formula, system, functional, remark, result
"W (110), bare", "reaction C4H7O* + H2O → butanal + OH* at a full inhibitor layer of butanal (bound by butanal → C4H7O* + ½ H2; 4.0 per nm²), 1.48 nm² cell, gas at 10 Pa", transition-state theory on rev-vdW-DF2//r2SCAN+rVV10, r2SCAN+rVV10 missed its lab check on layers' densities and losses; a higher saddle may lie on the way, "Ea(from adsorbed state, 250 °C) in the Arrhenius rate law 1.33 eV; common logarithm of the forward reaction rate coefficient (per second, from the adsorbed state) at 250 °C 0.2; log10(k_−1/s⁻¹) for the reverse step at 250 °C 4.3; lg of the reactive collision probability at the surface at 250 °C -11.9"
OH-covered wurtzite CoO(0001) (5.7 bridging OH/nm²) as a model for the native oxide on Co, "reaction [C6H5N]H* + MoCl5 → [C6H5N]MoCl4* + HCl at a full inhibitor layer of aniline (bound by aniline + OH* → C6H6N* + H2O; 3.6 per nm²), 1.40 nm² cell", HSE06-D3(BJ)//r2SCAN+rVV10, not checked against measurements; the separated products may be too high, reaction energy from the separated reactants to the separated products -0.13 eV
"EtOH adsorbed on AlN(0001), with NH2 on three in four of the top Al atoms and NH3 on the rest", "coverage 1.00 per nm², intact", r2SCAN+rVV10, the slab has an unscreened polarization field, "minimum H-bond length, adsorbate O-H···N (H···acceptor distance) 1.91 Å; largest O-H bond length change, adsorbed minus free molecule 0.021 Å"
"In-Ga-Zn oxide (amorphous, 1:1:4 metal atomic ratio)", "Ga atom (bonded to 4 O; 3.44 Å from the defect) at interstitial H (charge -1; as a hydroxyl; nearest metals Zn at 2.4 Å, Zn at 2.4 Å, Ga at 3.1 Å, In at 3.4 Å and Ga at 3.4 Å)", HSE06 on r2SCAN geometries, "such values missed their lab check; a learned potential made the glass; metals trap two of the electrons, and in HSE06 such forms are almost never as stable as charge +1", C_Q (e²qQ/h) of ⁷¹Ga 26.5 MHz